* vacancy-ordered double perovskite Cs2TeBr6 (Fm-3m): r2SCAN+rVV10 ΔHf -1.25 eV atom⁻¹
* InSbO4 (P21212): r2SCANh ΔHf -1.69 eV atom⁻¹